r2SCAN meta-GGA predicts that IrSbSe [Pca2_1] has a ratio of bulk to shear moduli (K/G) of 1.58, a longitudinal wave speed cL of 4.93 km/s, a shear sound velocity of 2.89 km/s, an average acoustic velocity of 3.21 km/s, a Debye temperature TD of 351 K and an amorphous limit of the lattice thermal conductivity of 0.81 W/mK.

r2SCAN meta-GGA predicts that intermetallic Ta5Mo [P2/m] has a real part of the dielectric constant at a wavelength of 633 nm of -0.72 and an imaginary permittivity ε″ at 633 nm of 15.

r2SCAN meta-GGA gives Ni15Ge4Si [P4/mmm] a mean net atomic charge of Ni from Bader analysis of -0.09 e, a mean net atomic charge of Ge from Bader analysis of 0.23 e and a mean net atomic charge of Si from Bader analysis of 0.46 e.

r2SCAN+rVV10 gives Rb2AlBr5 (rubidium aluminum bromide) [I4mm] a convex hull distance ΔE_hull of 42 meV per atom, an atomization energy per atom of 3.25 eV atom⁻¹ and a ρ of 3.54 g/cc.

r2SCAN meta-GGA predicts that ordered CaPd2As1.5P0.5 [P-4m2] has a reflectance trough wavelength of 430 nm and a dip reflectivity R_dip of 27 %.

r2SCAN+rVV10 gives C17H19NO2 [P2_1] a N 2p electron count per atom (filled states) of 3.6 and a band center ε_2p − E_VBM of occupied N states of -6.06 eV.

r2SCAN meta-GGA predicts that intermetallic Cu4Au3 [Immm] has a reflectivity at 450 nm of 54 %, a reflectivity at 550 nm of 64 %, a reflectivity at 633 nm of 69 % and a reflectivity at 650 nm of 71 %.

r2SCAN+U gives SnV2P4O14 [P1] a mh* at 2° from [1−1−1] of 3.8 m_e, a hole effective mass at 19° from the a axis of 11 m_e and a mh* at 4° from [1−11] of 30 m_e.

r2SCAN+rVV10 gives SrLa2InN (strontium lanthanum indium nitride) [P4/mmm] an ε2 at 3 eV excluding the intraband (Drude) term of 7.7 and an ε2 at 5 eV excluding the intraband (Drude) term of 6.5.

r2SCAN meta-GGA predicts that HfPdZn [Cmcm] has an average QTAIM atomic volume of Hf of 14.2 Å^3, an average QTAIM atomic volume of Pd of 21.6 Å^3 and an average QTAIM atomic volume of Zn of 14.8 Å^3.

r2SCAN+rVV10 predicts that Cs2Ag2TiTe4 [C222] has a magnitude of the Ti quadrupole coupling constant of 6.48 MHz, a maximum titanium nuclear quadrupole resonance (NQR) frequency of 1.39 MHz, a principal component of the electric field gradient at the tellurium site of 12.7 ×10²¹ V/m² and an EFG asymmetry (Te) of 0.75.

r2SCAN+U predicts that Ba2LaMoO6 [P21/c] has an average QTAIM atomic volume of Ba of 23.6 Å^3, an average QTAIM atomic volume of La of 17.6 Å^3, an average QTAIM atomic volume of Mo of 9.3 Å^3 and an average QTAIM atomic volume of O of 14.3 Å^3.

r2SCAN meta-GGA predicts that PrKP4O12 [P2_1] has a me* of 0.61 m_e.

r2SCAN meta-GGA predicts that ordered Mg1.5Zn2.5Ga3 [Pmmn] has a ΔHf of -0.05 eV atom⁻¹.

r2SCAN+U gives Ba3PbFe2O9 (barium lead iron oxide) [P-3m1] a magnitude of the Fe spin magnetic moment with spin-orbit coupling of 3.57 Bohr magnetons and a total ms (with SOC) of 8.00 μB per formula unit.

r2SCAN+U+rVV10 predicts that C6H14Cr3N2O10 [P-1] has a C 2p electron count per atom (filled states) of 2.9, a band center ε_2p − E_VBM of occupied C states of -4.55 eV, an O 2p electron count per atom (filled states) of 4.6 and a band center ε_2p − E_VBM of occupied O states of -2.09 eV.